Na2Mo3Te4 (sodium molybdenum telluride) (P-1, #2) by DFT-r2SCAN → shear modulus 17 GPa, Young's modulus 42 GPa
K2CaBr4 (Pbam) by r2SCAN+rVV10 → shear modulus 9 GPa, Young's modulus 24 GPa
AlAsSe3 (C2/m, #12) by r2SCAN+D4 → shear modulus 10 GPa, Young's modulus 26 GPa
CsTi4O8 (cesium titanium oxide) (C2/m, #12) by DFT-r2SCAN → shear modulus 33 GPa, Young's modulus 85 GPa
Nd2Te3O12 (P-3m1, #164) by DFT-r2SCAN → shear modulus 60 GPa, Young's modulus 153 GPa
Zn8MgP2Se6 (Imm2, #44) by r2SCAN+rVV10 → shear modulus 32 GPa, Young's modulus 82 GPa
GeAs2O5 (Pbcn, #60) by DFT-r2SCAN → shear modulus 48 GPa, Young's modulus 125 GPa
K12Hg2BiTe5 (potassium mercury bismuth telluride) (R3m, #160) by r2SCAN+rVV10 → shear modulus 8 GPa, Young's modulus 20 GPa
Sc2In2C (scandium indium carbide) (P-3m1, #164) by r2SCAN+rVV10 → shear modulus 53 GPa, Young's modulus 133 GPa
Cu2ZnSiTeSe3 (Cm) by DFT-r2SCAN → shear modulus 30 GPa, Young's modulus 79 GPa
Li3Al3Sb2Te2Br2 (P-4m2) by r2SCAN+rVV10 → shear modulus 16 GPa, Young's modulus 41 GPa
Re-Ag-Al compound ReAg63Al8 (I4/mmm, #139) by DFT-r2SCAN → shear modulus 28 GPa, Young's modulus 78 GPa
CoTa3Ge2C (Fd-3m, #227) by DFT-r2SCAN → shear modulus 126 GPa, Young's modulus 320 GPa
TcHg7Mg8Se8S8 (R3m, #160) by r2SCAN+rVV10 → shear modulus 15 GPa, Young's modulus 40 GPa
cubic perovskite MnTlF3 by r2SCAN+U → shear modulus 29 GPa, Young's modulus 78 GPa
La4Pt6O19 (lanthanum platinum oxide) (I23, #197) by DFT-r2SCAN → shear modulus 65 GPa, Young's modulus 169 GPa